DFT results

NaYCu₂O₄ [P4/mmm] was studied in HSE06, where its net magnetization equals 0.00 μB per atom.
Ra₂NiCl₆ [Fm3̄m] was studied in r2SCAN+rVV10, where its maximum on-site magnetic moment equals 1.58 μB, its spontaneous magnetization equals 0.00 T and its energy change from FM to the most stable non-FM ordering equals -8 meV per magnetic atom.
Within r2SCAN, SrSiH [Cmcm] is found to have a transport spin polarization (negative if minority spins dominate) of 0.0 %.
MgPd₆BBi [F4̄3m] was studied in a learned potential, quasi-harmonic to first order, on a structure that the potential relaxed and DFT didn't, where its mean linear thermal expansivity at 300 K calculated with a machine-learned force field (MLFF) equals 12.1 ppm/K, its mean linear thermal expansion coefficient from 300 to 1000 K predicted by a machine-learning potential equals 12.7 ppm/K, its mean Grüneisen constant at 300 K using a machine-learned force field equals 2.16, its (∂P/∂T)_V at 300 K from a machine-learned interatomic potential equals 5.48 MPa/K, its lattice thermal expansion coefficient (1/a)(da/dT) at 300 K with an ML potential equals 12.1 ppm/K and its b-axis CTE at 300 K (ML potential) equals 12.1 ppm/K.